crystal  symmetry  system  functional  remark  result
ordered Zr0.5Ti0.5Si  Pmn21  -1.2% (001) biaxial strain  PET-OMat-S (machine-learned potential)  -  volume 16.1 Å³ per atom
Pb2SbBr  P4/mmm  -  PET-MAD-S 1.6 (machine-learned potential)  without LO-TO splitting  highest zone-center phonon 98 cm⁻¹